First-principles data

r2SCAN run on tetragonal AlIn4Mg3Ba2 (P-4m2) finished: bulk modulus B = 38 GPa
r2SCAN run on tetragonal GaCu4La2Si3 (P-4m2) finished: bulk modulus B = 108 GPa
r2SCAN+rVV10 run on Cu2MoSe4 (I-42m) finished: bulk modulus B = 30 GPa
r2SCAN run on beta-BaB4O7 finished: bulk modulus B = 174 GPa
r2SCAN+rVV10 run on monoclinic SnIn4S7 (Pc) finished: bulk modulus B = 26 GPa
r2SCAN+rVV10 run on monoclinic C7H5CuN4S (P21/c) finished: bulk modulus B = 17 GPa
r2SCAN run on ZrNbAg (P4/nmm) finished: bulk modulus B = 130 GPa
r2SCAN run on Sc3ZrAl2 (P4/mmm) finished: bulk modulus B = 80 GPa
r2SCAN+rVV10 run on orthorhombic Y2LaSe3 (Immm) finished: bulk modulus B = 83 GPa
r2SCAN run on hexagonal MgLa5 (P-62m) finished: bulk modulus B = 26 GPa
r2SCAN+rVV10 run on 1T-HfTe2 (P-3m1) finished: bulk modulus B = 28 GPa
r2SCAN run on tetragonal PdNi2Sc3 (P4/mmm) finished: bulk modulus B = 118 GPa
r2SCAN+rVV10 run on tetragonal Ba4AsP2 (I-42d) finished: bulk modulus B = 36 GPa
r2SCAN run on cubic InNiNb (F-43m) finished: bulk modulus B = 150 GPa
r2SCAN run on monoclinic Ag2NiLa8 (C2/m) finished: bulk modulus B = 36 GPa
r2SCAN run on CuZn5 (Cm) finished: bulk modulus B = 108 GPa
r2SCAN run on hexagonal PtErAs (P63/mmc) finished: bulk modulus B = 127 GPa
r2SCAN run on orthorhombic PdCa2F6 (Cmce) finished: bulk modulus B = 86 GPa
r2SCAN run on hexagonal Al3NiLa3Si2 (P-62m) finished: bulk modulus B = 76 GPa
r2SCAN+U run on rhombohedral Co2MgSbO6 (R3) finished: bulk modulus B = 177 GPa
r2SCAN+rVV10 run on tetragonal Au2Se (P4/nmm) finished: bulk modulus B = 34 GPa
r2SCAN run on tetragonal Al4GaPd3La2 (P-4m2) finished: bulk modulus B = 98 GPa
r2SCAN run on monoclinic ordered YHf0.5Zr0.5N2 (P2/m) finished: bulk modulus B = 220 GPa
r2SCAN run on orthorhombic Ir6ZrY5 (Cmmm) finished: bulk modulus B = 147 GPa